crystal & space group & case & theory & lattice thermal diffusivity (D$_{lat}$) [mm²/s] & heat-capacity-weighted anharmonic phonon linewidth as a percentage of frequency \\
\hline
strontium osmium hydride (Sr$_2$OsH$_6$) & Fm$\bar{3}$m, cubic & evaluated at temperature T = 300 K & DFT (r2SCAN) & 7.4 & 0.99 \\
Ga$_2$Al$_2$As$_2$O$_9$ & Pbam, orthorhombic & evaluated at temperature T = 300 K & DFT (r2SCAN) & 2.9 & 1.9 \\